* Zr3Ni7P4 (C2/m, No. 12): r2SCAN meta-GGA absorption cross section per particle volume (C_abs/V) for a small sphere immersed in water, 400 to 700 nm 13 μm²/μm³, absorption cross section per particle volume (C_abs/V) for a small sphere immersed in water, 700 to 1350 nm 4.6 μm²/μm³